tetragonal AlIn4P4As (I-4m2)
functional: PET-OMat-S (machine-learned potential)
bulk modulus K: 60 GPa

ZrSSe (Pm), Ta substituting for Zr (next to 4 S and 2 Se), 1 in 8
functional: HSE06+D3(BJ)
calculated max. energy gap near E_F: 0.564 eV
calculated HOMO-LUMO gap: 0.000 eV
observed: ZrSSe (P-3m1): band gap 1.46 eV (single crystal, n-type, approximate)

AlSe (P63mc), sheet, 4 layers
functional: r²SCAN+D3(BJ)
cleavage energy E_cl: 0.2 J m⁻²

(100) orthorhombic RhCa3 surface (Pnma), 7.6 Å thick layer
functional: DFT (LDA)
remark: doubtful: it includes the strain energy of another functional's geometry
surface energy γ: 0.9 J m⁻²